Computed values

FrBiCl14 (space group P1) by DFT-r2SCAN => r2SCAN gap without SOC 2.56 eV
In4Sn3O12 (space group #2) by DFT-r2SCAN => r2SCAN gap without SOC 1.79 eV; vs experiment: In4Sn3O12 (R-3): optical gap 3.5 eV (rough estimate from transmission spectrum, degenerate n-type sputtered film, optical transmission)